When the band of the Si-O stretch of OH bonded to Si (mixed with the motion of the slab's own bonds; the higher in wavenumber of 2 such; 4 modes per cell) at the reacting site before the step O-H* + O-MoOCl3* → (O)2MoOCl2* + HCl (earlier: MoOCl4 binds at O-H and loses Cl as HCl) on amorphous SiO2 with 4.1 OH/nm² (1.5 nm² surface cell) is calculated with r²SCAN+rVV10 (remark: one small patch, and a learned potential made the glass), the mean bond length ⟨r⟩ of the stretching bonds is 1.601 Å, the bond-parallel Cartesian force constant k∥ between the two bonded atoms is 30.9 eV/Å² and the fraction of the band's vibrational character from the assigned motion is 52 %.